Simulation summary

We ran DFT-r2SCAN on orthorhombic VCo<sub>2</sub>B<sub>4</sub> [Immm] and found that its volumetric mass density is 6.55 g/cm3, its energy above the lowest-energy combination of other phases is -4 meV per atom, its energy of cohesion is 6.04 eV/atom and its DOS(E<sub>F</sub>) is 0.30 per eV per atom.

When the (20-3) surface of AsSe2 [C2] is calculated with r²SCAN+rVV10, the surface formation energy is 0.49 J m⁻².

We ran r²SCAN+rVV10 on monoclinic BaSb<sub>2</sub>S<sub>4</sub> [P2<sub>1</sub>/c] and found that its volumetric mass density is 4.55 g/cm3, its energy above the lowest-energy combination of other phases is -39 meV per atom and its energy of cohesion is 3.89 eV/atom.

In experiments on BaBi2O6 (P-31m), the band gap is 1.93 eV (PbSb2O6 type). When trigonal BaBi<sub>2</sub>O<sub>6</sub> [P-31m] is calculated with DD-r²SCANH with spin-orbit coupling, the calculated E<sub>g</sub> is 3.80 eV.

We ran r²SCAN+rVV10 on monoclinic Co<sub>4</sub>Pt [P2<sub>1</sub>/m] and found that its V/N is 11.6 A^3/atom.

When tetragonal DyAgSe<sub>2</sub> [I4<sub>1</sub>md] is calculated with DFT-HSE06, the enthalpy of formation is -1.39 eV/atom.

In experiments on InCl3 (C2/m), the formation enthalpy is -537 kJ/mol, or -1.39 eV/atom (298 K). When hexagonal indium(III) chloride (InCl<sub>3</sub>) [P6<sub>3</sub>/mmc] is calculated with r²SCAN+rVV10, the enthalpy of formation is -1.30 eV/atom.

When monoclinic InGe<sub>3</sub>Bi [P2<sub>1</sub>/m] is calculated with r²SCAN+rVV10, the magnetic moment per atom is 0.00 μ_B/atom.

We ran r²SCAN+U on monoclinic ZnNi<sub>4</sub>O<sub>5</sub> [C2/m] and found that its largest atomic magnetic moment is 1.67 μ_B, its J<sub>s</sub> is 0.00 T and its FM stabilisation energy against the most favourable competing order is -81 meV per magnetic atom.

When Ti6NbRh5 [Immm] is calculated with DFT-r2SCAN, the volumetric mass density is 8.26 g/cm3, the energy above the lowest-energy combination of other phases is -17 meV per atom, the energy of cohesion is 5.86 eV/atom and the DOS(E<sub>F</sub>) is 0.59 per eV per atom.

When triclinic MnB<sub>11</sub>S<sub>12</sub>O<sub>54</sub> [P1] is calculated with r²SCAN+rVV10 (remark: the magnetic order is undecided), the largest atomic magnetic moment is 3.07 μ_B, the J<sub>s</sub> is 0.06 T and the FM stabilisation energy against the most favourable competing order is 0.0 meV per magnetic atom.

When the (001) facet of tetragonal magnesium indium oxide (MgIn<sub>2</sub>O<sub>4</sub>) [P4<sub>1</sub>22] (against: GaN) is calculated with HSE06, as a correction to r²SCAN (remark: about 0.4 eV more on a face of like energy), the E<sub>vac</sub> − E<sub>VBM</sub> (HSE06) is 7.10 eV and the electron affinity (EA) from the HSE06 hybrid functional is 4.04 eV.

We ran DFT-r2SCAN on orthorhombic Sc<sub>4</sub>ZnS<sub>2</sub> [Cmcm] and found that its magnetic moment per atom is 0.00 μ_B/atom.

When tetragonal IrTaO<sub>4</sub> [I4<sub>1</sub>md] is calculated with r²SCAN+rVV10, the B<sub>0</sub> is 271 GPa.

When BaAl4O7 [Pnma] is calculated with an optimally tuned hybrid with spin-orbit coupling, the calculated E<sub>g</sub> is 7.84 eV.

We ran DFT-r2SCAN on the (110) alpha-Ta<sub>3</sub>Ge surface (remark: on (110), with the saddle 0.65 eV below the gas) and found that its DFT-r2SCAN reaction barrier for H<sub>2</sub>O dissociation starting from the free molecule and clean surface is 0.00 eV.